DFT results

| crystal | case | functional | remark | adsorption energy of the intact molecule, negative when bound [eV] |
|---|---|---|---|---|
| clean molybdenum (110) surface | diethylzinc adsorbed, in-plane cell area 1.12 nm² | optB88-vdW//r²SCAN+rVV10 | not checked against measurements | -1.68 |
| amorphous SiO2 with 4.1 OH/nm² | tricarbonyl(2,3-dimethylbutadiene)ruthenium adsorbed on a full inhibitor layer of (dimethylamino)trimethylsilane (bound by SiMe3(NMe2) + H* → SiC3H9* + C2H7N; 2.8 per nm²), in-plane cell area 1.45 nm² | HSE06-D3(BJ)//r²SCAN+rVV10 | not checked against measurements; one patch of a glass that a learned potential made; the slab has a lower form | -0.61 |
| amorphous HfO2 with 6.7 OH per nm² | (cyclopentadienyl)tris(dimethylamido)hafnium adsorbed on a full inhibitor layer of trichloro(propyl)silane (bound by Si(nPr)Cl3 + H* → SiC3H7Cl2* + HCl; 2.5 per nm²), less one molecule per cell,, 1.19 nm² cell | ωB97M-V//r²SCAN+rVV10 | not checked against measurements; one patch of a glass that a learned potential made | -1.25 |
| clean tungsten (110) surface | tricarbonyl(trimethylenemethane)ruthenium adsorbed on a full inhibitor layer of acetylacetone (enol) (bound by Hacac → C5H7O2* + ½ H2; 2.7 per nm²), in-plane cell area 1.48 nm² | optB88-vdW//r²SCAN+rVV10 | not checked against measurements | -0.58 |